Simulation summary

crystal & space group & system & method & result \\
\hline
LaAgSeTe & R-3m, No. 166 & - & PBEsol & average electron effective mass 0.36 m0 \\
(110) Mg8Bi surface & I4/mmm, No. 139 & 13.7 Å film & HSE06 & work function φ 3.78 eV \\